Within PET-OMat-S+D3(BJ) (machine-learned potential), InGa5Se6 in Cm, monoclinic is found to have a ΔHf of -0.5 eV per atom.
indium niobate in Cmcm, orthorhombic was studied in DFT (PBEsol), where its ΔHf equals -2.2 eV per atom.
Nb2TaMo3 in P2/m was studied in DFT (PBEsol), where its ΔHf equals -0.1 eV per atom.
Within DFT (r2SCAN), La2Ta3NbRu6 in I4mm, tetragonal is found to have a ΔHf of -0.4 eV per atom.